DFT results

- LaPtIn (P6̄2m, no. 189), In-site Pb, 11.1% Pb: SCAN density of states within about 0.4 eV of the Fermi level 0.584 states/eV per atom
- TaWC2 (P-6m2): LDA density of states within about 0.4 eV of the Fermi level 0.474 states/eV per atom
- ordered Sn₀.₁₂₅Si₀.₃₇₅Ge₀.₅ (R3m, no. 160), Ge-site As (site 2 of 4), 6.25% As: LDA (remark: doubtful) density of states within about 0.4 eV of the Fermi level 0.143 states/eV per atom
- Ag₉In₂Sn (P2/m, no. 10), neutral native Sn interstitial, 24-atom cell: PBEsol density of states within about 0.4 eV of the Fermi level 0.278 states/eV per atom
- Rh₂As (Fm3̄m, no. 225), neutral antisite Rh on the As sublattice, 24-atom cell: PBEsol density of states within about 0.4 eV of the Fermi level 0.632 states/eV per atom
- ordered Ta₀.₂₅Nb₀.₇₅N (Imm2, no. 44): LAK density of states within about 0.4 eV of the Fermi level 0.160 states/eV per atom
- CaCuP (P6₃/mmc, no. 194), Cu-site Cd, 1 in 8: r²SCAN (remark: doubtful) density of states within about 0.4 eV of the Fermi level 0.206 states/eV per atom
- alpha-silver(II) fluoride (Pbca, no. 61): r2SCAN+D3(BJ) density of states within about 0.4 eV of the Fermi level 0.515 states/eV per atom
- ZrPt₂Se₆ (P3̄m1, no. 164), Se-site I (site 2 of 3), 1 in 24: rev-vdW-DF2 density of states within about 0.4 eV of the Fermi level 0.314 states/eV per atom
- SrZn₅ (P6/mmm, no. 191): PW91 density of states within about 0.4 eV of the Fermi level 0.373 states/eV per atom
- LaSb₂As₃ (Amm2, no. 38), As-site Sn (next to 6 Sb), under +1.5% of biaxial strain in the (10-10) plane (on the ordered crystal's own axes), 16.7% Sn: PBE density of states within about 0.4 eV of the Fermi level 0.467 states/eV per atom
- Pt₂CuAl (P4/mmm, no. 123), neutral Pt vacancy defect, 32-atom cell: PBEsol density of states within about 0.4 eV of the Fermi level 0.229 states/eV per atom
- ThOs2B2 (Fddd), Ir substituting for Os, 25% Ir: r2SCAN+rVV10 density of states within about 0.4 eV of the Fermi level 0.406 states/eV per atom
- TaWS₂Se₂ (P3m1, no. 156): PBE density of states within about 0.4 eV of the Fermi level 0.348 states/eV per atom
- ScS (Immm), Zr substituting for Sc, under -0.75% of biaxial strain in the (110) plane, 6.25% Zr: PBEsol density of states within about 0.4 eV of the Fermi level 0.501 states/eV per atom
- ScGa₂ (Fd3̄m, no. 227): PBEsol density of states within about 0.4 eV of the Fermi level 0.459 states/eV per atom
- ordered Cr₂Ga₀.₅Al₀.₅C (P6̄m2, no. 187), C-site P, 25% P: WC density of states within about 0.4 eV of the Fermi level 0.877 states/eV per atom, spin polarisation near the Fermi level -0.28 %, net spin moment of the cell 2.447 μB, largest spin moment on one atom 1.174 μB
- Zr2CN (R-3m), B substituting for C, 14.3% B: PBEsol density of states within about 0.4 eV of the Fermi level 0.253 states/eV per atom
- PtFeCoNi5 (Immm): revPBE density of states within about 0.4 eV of the Fermi level 1.090 states/eV per atom, spin polarisation near the Fermi level -60.00 %, largest spin moment on one atom 2.957 μB
- Co2Cu3 (R-3m), Ni substituting for Co, 12.5% Ni: PBE density of states within about 0.4 eV of the Fermi level 0.877 states/eV per atom, spin polarisation near the Fermi level -57.57 %, net spin moment of the cell 11.34 μB, largest spin moment on one atom 1.653 μB
- ordered Ta₂Mo₀.₅W₀.₅CN₂ (Cm, no. 8): LDA density of states within about 0.4 eV of the Fermi level 0.130 states/eV per atom
- rock-salt tin arsenide (Fm3̄m, no. 225): RPBE (remark: doubtful) density of states within about 0.4 eV of the Fermi level 0.365 states/eV per atom
- CaBe₂Ge₂ (Cmme, no. 67), Ge-site Pb (4-fold site), 1 in 12: PBE density of states within about 0.4 eV of the Fermi level 0.154 states/eV per atom
- Pt3NiAl6 (P3m1), Au substituting for Pt (site 2 of 3), 1 in 9: r2SCAN+SOC density of states within about 0.4 eV of the Fermi level 0.188 states/eV per atom